Relaxed structures from a DFT study of interstitial Na at the Te core of the 30° Shockley partial in CdTe (F-43m)

They can include metastable forms and reference structures, such as a clean host or a free molecule. Learned potentials proposed many of the starting structures, and made any amorphous part.

The defect in the dipole's cell (Cd288NaTe288, charge +1), relaxed in r2SCAN:
577
Lattice="24.8616 -22.7179 1.0841 23.4425 22.7179 -1.3517 0 0 18.5481" pbc="T T T"
Cd 33.179 11.869 -0.667
Te 30.52 10.886 -0.552
Cd 17.093 11.765 -0.553
Te 17.121 14.625 -0.55
Te 19.813 7.056 -0.489
Te 27.888 7.086 -0.455
Cd 30.543 8.06 -0.53
Te 22.478 10.845 -0.488
Cd 25.155 11.802 -0.489
Te 25.174 14.643 -0.464
Cd 19.814 15.557 -0.473
Cd 27.851 15.614 -0.506
Cd 27.959 4.255 -0.358
Cd 22.491 8 -0.448
Te 19.875 18.408 -0.391
Te 27.9 18.453 -0.421
Cd 22.569 19.371 -0.372
Te 30.876 -0.509 -0.129
Cd 17.433 0.363 -0.07
Cd 25.52 0.467 -0.136
Cd 33.485 0.517 -0.133
Te 20.36 -4.253 0.13
Cd 23.021 -3.314 0.061
Cd 31.102 -3.348 0.109
Te 36.619 -4.209 0.204
Te 17.767 -8.033 0.348
Cd 36.597 -7.093 0.323
Cd 15.055 -3.242 0.334
Cd 12.416 -7.088 0.612
Cd 39.328 -3.383 0.608
Te 9.736 -8.031 0.73
Te 12.408 -4.282 0.693
Cd 7.132 -3.269 0.85
Te 39.591 -0.505 0.907
Te 47.584 -0.501 0.855
Cd 44.937 0.469 0.918
Te 7.295 -0.422 0.981
Cd 4.629 0.501 1.086
Na 10.556 1.424 1.075
Te 4.872 3.334 1.319
Cd 7.577 4.26 1.327
Cd 39.952 4.379 1.324
Te 7.656 7.101 1.441
Te 39.929 7.181 1.407
Cd 37.231 0.76 1.559
Te 13.135 3.187 1.603
Te 37.251 3.514 1.634
Cd 10.36 8.002 1.569
Cd 34.538 8.131 1.627
Te 34.533 10.942 1.642
Cd 13.07 11.793 1.643
Te 15.76 7.035 1.738
Cd 15.843 4.18 1.782
Te 31.901 7.116 1.785
Cd 18.448 7.976 1.822
Te 18.441 10.832 1.773
Te 26.504 10.864 1.828
Cd 21.125 11.774 1.828
Cd 29.173 11.829 1.771
Te 21.151 14.623 1.846
Te 29.178 14.661 1.805
Te 21.268 3.297 1.936
Cd 31.936 4.296 1.867
Te 23.86 7.076 1.876
Cd 26.528 8.028 1.86
Cd 23.834 15.578 1.858
Te 23.89 18.422 1.94
Cd 26.573 19.395 1.904
Te 29.312 3.292 1.967
Cd 23.936 4.238 1.97
Cd 13.76 0.266 2.146
Te 18.865 -0.491 2.245
Te 26.876 -0.493 2.191
Te 34.868 -0.501 2.197
Cd 21.509 0.469 2.173
Cd 29.522 0.468 2.174
Cd 24.398 -18.445 2.441
Te 24.385 -4.258 2.384
Te 32.495 -4.266 2.442
Cd 27.054 -3.327 2.374
Te 21.714 -19.421 2.514
Te 24.47 -15.61 2.527
Cd 27.153 -14.654 2.499
Te 27.177 -11.814 2.523
Cd 29.863 -10.887 2.539
Te 21.786 -8.03 2.542
Te 29.852 -8.039 2.495
Cd 24.457 -7.092 2.485
Cd 35.183 -3.37 2.486
Cd 19.016 -3.317 2.457
Cd 19.175 -14.616 2.621
Te 35.243 -11.857 2.622
Cd 21.824 -10.857 2.567
Cd 32.537 -7.127 2.55
Te 16.369 -4.28 2.625
Te 19.147 -11.799 2.665
Te 37.943 -8.053 2.656
Cd 16.422 -7.096 2.674
Cd 13.774 -10.853 2.847
Te 13.754 -8.04 2.913
Cd 40.641 -7.156 2.851
Te 40.694 -4.289 2.925
Cd 43.408 -3.368 3.014
Cd 11.119 -3.311 3.034
Cd 8.408 -7.085 3.058
Te 8.433 -4.257 3.147
Te 43.589 -0.518 3.225
Cd 40.979 0.517 3.231
Te 3.274 -0.477 3.384
Te 11.2 -0.493 3.413
Cd 8.506 0.439 3.447
Cd 0.62 0.479 3.444
Te 8.959 3.295 3.638
Te 41.184 3.318 3.626
Cd 38.59 8.119 3.739
Cd 11.734 4.201 3.866
Te 11.699 7.053 3.897
Te 35.904 7.215 3.935
Cd 35.856 4.42 3.966
Te 14.406 10.829 3.975
Cd 33.18 11.868 3.969
Cd 14.402 7.96 4.056
Cd 30.543 8.06 4.105
Te 22.476 10.848 4.15
Te 30.52 10.886 4.084
Cd 17.092 11.765 4.089
Cd 25.154 11.797 4.149
Te 17.121 14.625 4.088
Cd 27.841 15.596 4.132
Te 17.219 3.28 4.155
Te 33.287 3.321 4.193
Cd 19.896 4.226 4.245
Te 19.818 7.069 4.155
Te 27.888 7.087 4.18
Cd 22.497 8.005 4.192
Te 25.164 14.636 4.174
Cd 19.814 15.556 4.166
Te 19.874 18.408 4.247
Te 27.876 18.431 4.215
Te 25.306 3.296 4.299
Cd 27.958 4.256 4.277
Cd 22.569 19.372 4.266
Te 22.873 -0.483 4.499
Te 30.875 -0.508 4.508
Cd 25.523 0.468 4.496
Cd 33.484 0.517 4.504
Te 14.943 -0.507 4.624
Cd 17.582 0.478 4.584
Cd 28.404 -18.438 4.73
Te 28.423 -4.265 4.703
Cd 23.03 -3.313 4.698
Cd 31.1 -3.347 4.745
Te 25.714 -19.406 4.753
Cd 20.427 -18.434 4.84
Te 28.488 -15.599 4.813
Cd 31.183 -14.671 4.847
Cd 25.832 -10.872 4.841
Te 25.809 -8.035 4.806
Cd 28.487 -7.109 4.806
Te 20.374 -4.264 4.771
Te 36.618 -4.211 4.84
Te 20.47 -15.607 4.932
Cd 23.15 -14.648 4.85
Te 23.154 -11.816 4.883
Te 31.214 -11.822 4.86
Cd 33.91 -10.912 4.944
Te 33.913 -8.046 4.878
Cd 20.437 -7.09 4.865
Cd 17.805 -10.86 4.993
Te 17.772 -8.042 4.984
Cd 36.596 -7.095 4.959
Cd 15.039 -3.32 4.955
Te 15.124 -11.787 5.153
Cd 39.327 -3.384 5.244
Cd 12.419 -7.096 5.251
Te 12.397 -4.284 5.35
Te 9.737 -8.032 5.367
Cd 7.122 -3.353 5.494
Te 39.589 -0.505 5.542
Te 47.583 -0.5 5.487
Cd 44.936 0.469 5.552
Te 7.183 -0.51 5.7
Cd 4.556 0.509 5.727
Cd 12.54 0.352 5.928
Te 4.887 3.331 5.952
Cd 7.611 4.244 5.991
Cd 39.952 4.379 5.961
Te 39.93 7.18 6.044
Te 7.664 7.092 6.076
Cd 37.23 0.76 6.194
Te 13.043 3.201 6.187
Cd 10.378 7.968 6.241
Te 37.251 3.514 6.272
Cd 34.538 8.13 6.263
Te 34.534 10.94 6.278
Cd 13.063 11.794 6.28
Te 15.743 6.979 6.378
Te 31.901 7.116 6.421
Te 18.433 10.816 6.412
Cd 29.172 11.822 6.409
Te 29.175 14.652 6.443
Cd 15.767 4.091 6.455
Cd 31.935 4.295 6.504
Te 23.864 7.078 6.514
Cd 18.417 7.955 6.464
Cd 26.532 8.027 6.498
Te 26.503 10.861 6.465
Cd 21.116 11.765 6.467
Te 21.147 14.616 6.484
Cd 23.829 15.574 6.497
Cd 26.57 19.392 6.548
Te 21.278 3.298 6.58
Te 29.31 3.292 6.603
Cd 23.943 4.24 6.609
Te 23.886 18.418 6.578
Te 26.873 -0.492 6.828
Te 34.869 -0.502 6.834
Cd 21.54 0.47 6.814
Cd 29.52 0.467 6.812
Te 18.903 -0.484 6.9
Te 24.385 -4.257 7.024
Cd 27.054 -3.326 7.013
Cd 24.397 -18.444 7.076
Cd 27.153 -14.655 7.134
Te 29.852 -8.038 7.13
Cd 24.457 -7.091 7.123
Te 32.494 -4.264 7.077
Cd 35.184 -3.371 7.123
Cd 19.004 -3.315 7.076
Te 21.713 -19.421 7.15
Te 24.47 -15.609 7.162
Te 27.176 -11.815 7.158
Cd 21.824 -10.856 7.207
Cd 29.862 -10.886 7.174
Te 21.785 -8.029 7.185
Cd 32.536 -7.124 7.183
Cd 19.176 -14.616 7.26
Te 35.246 -11.88 7.269
Te 19.148 -11.799 7.305
Te 37.941 -8.052 7.293
Cd 16.427 -7.093 7.306
Te 16.369 -4.286 7.27
Cd 13.773 -10.852 7.483
Cd 40.639 -7.156 7.487
Te 13.759 -8.041 7.552
Te 40.692 -4.289 7.561
Cd 43.405 -3.367 7.65
Cd 8.406 -7.103 7.704
Cd 11.086 -3.235 7.671
Te 8.432 -4.285 7.798
Te 43.586 -0.518 7.859
Cd 40.976 0.517 7.866
Te 3.247 -0.481 8.038
Cd 8.648 0.436 7.952
Cd 0.6 0.481 8.088
Te 11.225 -0.505 8.19
Te 8.937 3.285 8.304
Te 41.183 3.318 8.263
Cd 38.59 8.119 8.375
Cd 11.705 4.056 8.533
Te 11.711 6.961 8.55
Cd 35.855 4.42 8.603
Te 35.903 7.215 8.573
Te 14.401 10.821 8.606
Cd 33.181 11.858 8.609
Cd 14.384 7.951 8.675
Cd 30.544 8.057 8.744
Te 30.52 10.882 8.722
Cd 17.086 11.76 8.722
Te 17.117 14.621 8.724
Te 17.209 3.228 8.794
Te 33.286 3.321 8.83
Te 19.815 7.057 8.785
Te 27.888 7.085 8.819
Cd 22.492 8 8.826
Te 22.477 10.844 8.786
Cd 25.153 11.798 8.785
Te 25.169 14.638 8.81
Cd 19.809 15.554 8.801
Cd 27.846 15.604 8.767
Te 25.309 3.295 8.939
Cd 19.864 4.208 8.875
Cd 27.96 4.255 8.916
Te 19.869 18.406 8.883
Te 27.89 18.439 8.853
Cd 22.563 19.37 8.901
Te 14.873 -0.561 8.964
Te 22.878 -0.483 9.149
Te 30.875 -0.509 9.145
Cd 25.528 0.467 9.139
Cd 33.484 0.517 9.141
Cd 17.458 0.373 9.218
Te 28.425 -4.267 9.341
Cd 23.022 -3.314 9.336
Te 25.712 -19.405 9.388
Cd 28.408 -18.445 9.36
Te 28.487 -15.603 9.447
Te 25.81 -8.036 9.443
Cd 28.488 -7.11 9.444
Te 20.363 -4.254 9.405
Cd 31.101 -3.348 9.382
Cd 20.427 -18.434 9.477
Cd 31.182 -14.673 9.474
Cd 23.152 -14.65 9.487
Te 23.156 -11.817 9.52
Te 31.213 -11.822 9.493
Cd 25.835 -10.874 9.478
Te 33.912 -8.037 9.512
Cd 20.433 -7.08 9.504
Te 36.618 -4.209 9.478
Te 20.471 -15.607 9.569
Cd 17.804 -10.857 9.631
Cd 33.906 -10.9 9.57
Te 17.77 -8.04 9.623
Cd 36.597 -7.093 9.597
Cd 15.049 -3.254 9.621
Te 15.124 -11.788 9.789
Cd 12.42 -7.086 9.888
Cd 39.328 -3.383 9.882
Te 9.743 -8.045 10.008
Te 12.406 -4.288 9.966
Cd 7.127 -3.298 10.122
Te 47.567 -0.502 10.128
Te 7.213 -0.462 10.249
Te 39.592 -0.504 10.181
Cd 44.923 0.471 10.191
Cd 4.581 0.504 10.361
Te 4.872 3.333 10.596
Cd 7.588 4.259 10.602
Cd 39.952 4.379 10.598
Te 7.655 7.107 10.712
Te 39.929 7.18 10.681
Cd 37.231 0.759 10.833
Cd 10.367 7.992 10.824
Te 13.126 3.177 10.884
Te 37.251 3.514 10.909
Cd 34.538 8.128 10.903
Te 34.534 10.938 10.92
Cd 13.068 11.792 10.914
Te 15.765 7.038 11.008
Te 18.442 10.834 11.047
Cd 29.173 11.827 11.045
Cd 15.784 4.175 11.055
Cd 31.937 4.294 11.142
Te 31.901 7.114 11.06
Cd 18.447 7.978 11.095
Cd 26.53 8.028 11.135
Te 26.504 10.863 11.102
Cd 21.125 11.775 11.102
Te 21.149 14.623 11.12
Te 29.179 14.658 11.078
Cd 23.832 15.578 11.131
Te 21.272 3.299 11.21
Te 29.312 3.292 11.242
Cd 23.938 4.239 11.244
Te 23.861 7.077 11.15
Te 23.884 18.42 11.213
Cd 26.566 19.394 11.175
Cd 13.598 0.304 11.255
Te 18.88 -0.489 11.53
Te 26.877 -0.493 11.469
Te 34.869 -0.501 11.471
Cd 21.518 0.472 11.45
Cd 29.523 0.467 11.45
Cd 27.054 -3.327 11.649
Cd 24.398 -18.443 11.712
Te 24.385 -4.258 11.659
Te 32.494 -4.266 11.715
Cd 19.015 -3.313 11.728
Te 21.713 -19.42 11.787
Te 24.472 -15.608 11.8
Cd 27.158 -14.658 11.77
Te 27.178 -11.817 11.796
Cd 21.824 -10.857 11.842
Cd 29.865 -10.891 11.811
Te 21.786 -8.03 11.818
Te 29.852 -8.042 11.768
Cd 24.457 -7.092 11.759
Cd 32.537 -7.127 11.822
Cd 35.183 -3.37 11.76
Cd 19.175 -14.616 11.897
Te 35.244 -11.863 11.894
Te 19.147 -11.799 11.942
Te 37.943 -8.053 11.93
Cd 16.425 -7.101 11.949
Te 16.376 -4.289 11.904
Cd 13.774 -10.858 12.121
Cd 40.64 -7.156 12.124
Te 13.758 -8.047 12.187
Te 40.693 -4.289 12.199
Cd 8.41 -7.091 12.33
Cd 43.407 -3.367 12.289
Cd 11.124 -3.283 12.305
Te 8.445 -4.269 12.415
Te 43.588 -0.518 12.504
Cd 8.588 0.534 12.514
Cd 40.978 0.517 12.507
Te 11.192 -0.475 12.599
Te 3.236 -0.48 12.659
Cd 0.591 0.483 12.719
Te 8.96 3.339 12.923
Te 41.183 3.319 12.9
Cd 38.591 8.119 13.014
Cd 11.726 4.195 13.117
Cd 35.857 4.419 13.241
Te 11.704 7.054 13.162
Te 35.904 7.214 13.211
Te 14.407 10.834 13.247
Cd 33.179 11.869 13.245
Cd 14.403 7.965 13.317
Te 17.222 3.281 13.412
Te 19.82 7.07 13.426
Cd 30.543 8.06 13.38
Te 22.478 10.85 13.423
Te 30.52 10.886 13.359
Cd 17.094 11.767 13.362
Cd 25.155 11.8 13.422
Te 17.122 14.627 13.362
Te 25.167 14.639 13.446
Cd 19.815 15.558 13.441
Cd 27.843 15.603 13.4
Te 33.287 3.321 13.468
Cd 19.893 4.225 13.516
Te 27.888 7.087 13.455
Cd 22.498 8.007 13.465
Te 19.875 18.409 13.522
Te 27.883 18.438 13.483
Cd 22.57 19.372 13.541
Te 25.306 3.296 13.574
Cd 27.958 4.256 13.552
Te 14.918 -0.508 13.765
Te 22.872 -0.482 13.781
Te 30.876 -0.508 13.784
Cd 17.54 0.474 13.847
Cd 25.522 0.468 13.774
Cd 33.485 0.517 13.779
Te 25.708 -19.404 14.027
Cd 28.401 -18.44 13.999
Te 20.374 -4.263 14.045
Te 28.424 -4.266 13.978
Cd 23.03 -3.312 13.973
Cd 31.1 -3.347 14.019
Cd 20.427 -18.433 14.114
Te 28.489 -15.6 14.089
Cd 31.187 -14.675 14.12
Cd 23.152 -14.649 14.124
Te 31.214 -11.825 14.135
Cd 25.834 -10.873 14.113
Te 25.809 -8.035 14.08
Te 33.913 -8.044 14.15
Cd 20.437 -7.088 14.141
Cd 28.488 -7.11 14.079
Te 36.618 -4.21 14.114
Te 20.471 -15.606 14.207
Te 23.155 -11.816 14.157
Cd 33.91 -10.91 14.209
Cd 36.596 -7.094 14.232
Cd 15.036 -3.288 14.219
Cd 17.805 -10.858 14.27
Te 17.772 -8.041 14.265
Te 15.125 -11.788 14.429
Cd 12.421 -7.099 14.518
Cd 39.327 -3.384 14.519
Te 9.737 -8.031 14.645
Te 12.402 -4.289 14.613
Cd 7.123 -3.318 14.733
Te 7.182 -0.472 14.792
Te 39.591 -0.505 14.819
Te 47.584 -0.5 14.775
Cd 44.937 0.468 14.833
Cd 4.551 0.507 14.983
Cd 12.529 0.35 15.061
Te 4.872 3.33 15.236
Cd 7.583 4.251 15.216
Cd 39.953 4.379 15.236
Te 39.93 7.181 15.319
Te 13.053 3.194 15.441
Te 7.66 7.093 15.363
Cd 37.231 0.76 15.471
Te 37.252 3.514 15.547
Cd 10.372 7.982 15.484
Cd 34.538 8.132 15.538
Te 15.746 6.982 15.645
Te 34.534 10.943 15.554
Cd 13.065 11.797 15.551
Cd 15.776 4.094 15.703
Te 31.901 7.117 15.696
Cd 18.421 7.956 15.734
Te 18.436 10.817 15.685
Te 26.502 10.862 15.739
Cd 21.118 11.767 15.74
Cd 29.171 11.824 15.682
Te 29.169 14.655 15.715
Cd 31.935 4.296 15.779
Te 23.863 7.077 15.788
Cd 26.531 8.027 15.773
Te 21.15 14.618 15.758
Cd 23.833 15.576 15.77
Cd 26.578 19.392 15.815
Te 21.276 3.297 15.852
Te 29.311 3.293 15.878
Cd 23.941 4.239 15.883
Te 23.893 18.421 15.852
Te 26.873 -0.492 16.104
Te 34.87 -0.502 16.109
Cd 21.52 0.469 16.088
Cd 29.52 0.468 16.087
Te 18.878 -0.484 16.164
Te 24.386 -4.257 16.299
Cd 19.004 -3.313 16.347
Cd 27.054 -3.326 16.287
Te 21.711 -19.421 16.424
Cd 24.394 -18.443 16.35
Te 24.47 -15.609 16.437
Cd 27.153 -14.654 16.406
Te 27.176 -11.814 16.432
Cd 29.862 -10.886 16.447
Te 29.852 -8.038 16.404
Cd 24.458 -7.091 16.397
Te 32.495 -4.264 16.351
Cd 35.184 -3.371 16.397
Cd 19.176 -14.616 16.535
Te 35.244 -11.869 16.541
Cd 21.825 -10.856 16.481
Te 21.786 -8.029 16.459
Cd 32.537 -7.124 16.456
Te 16.362 -4.271 16.535
Te 19.148 -11.799 16.581
Te 37.942 -8.05 16.567
Cd 16.422 -7.082 16.58
Cd 13.774 -10.85 16.758
Te 13.757 -8.037 16.826
Cd 40.64 -7.155 16.761
Te 40.693 -4.288 16.836
Cd 43.407 -3.367 16.925
Cd 11.072 -3.311 16.938
Cd 8.396 -7.093 16.971
Te 8.399 -4.269 17.058
Te 43.588 -0.518 17.139
Cd 8.568 0.395 17.052
Cd 40.978 0.517 17.143
Te 3.28 -0.48 17.316
Te 11.174 -0.534 17.313
Cd 0.625 0.478 17.365
Te 41.184 3.318 17.538
Te 8.957 3.289 17.566
Cd 38.591 8.121 17.65
Cd 11.749 4.17 17.736
Te 11.715 7.022 17.819
Te 35.904 7.216 17.846
Cd 35.856 4.422 17.877
Cd 14.41 7.966 17.942
Te 14.405 10.832 17.88
Te 17.208 3.222 18.053
Te 33.287 3.322 18.104
Cd 19.866 4.206 18.147
Te 25.307 3.295 18.213
Te 14.821 -0.535 18.279
Te 22.868 -0.483 18.42
Cd 28.396 -18.436 18.638
Te 28.426 -4.266 18.615
Te 25.709 -19.406 18.663
Te 28.483 -15.597 18.724
Te 25.811 -8.035 18.717
Cd 28.489 -7.11 18.717
Cd 20.428 -18.435 18.752
Te 20.472 -15.608 18.844
Cd 31.176 -14.667 18.756
Cd 23.152 -14.65 18.762
Te 23.156 -11.817 18.794
Te 31.212 -11.819 18.77
Cd 25.834 -10.873 18.752
Cd 33.904 -10.897 18.844
Te 33.912 -8.035 18.786
Cd 20.433 -7.079 18.777
Cd 17.803 -10.851 18.904
Te 15.124 -11.785 19.064
